Simulation summary

* NHNH adsorbed on the Hf/N termination of HfN(100): optB88-vdW//rev-vdW-DF2 (remark: the same calculation in rev-vdW-DF2 missed its lab check; the program warned about an electronic state) Ead (negative = bound) -3.21 eV, formation energy with NH3(g) and H2(g) as reference states -0.04 eV
* CsCl-type LuHg (Pm-3m), r2SCAN lattice parameters and atomic positions: r²SCAN + Boltzmann transport with a constant relaxation time (remark: this method missed its lab check on Hall coefficients for a constant mean free path) normal Hall coefficient at 295 K (low field, negative for n-type conduction) 0.323 ×10⁻¹⁰ m³/C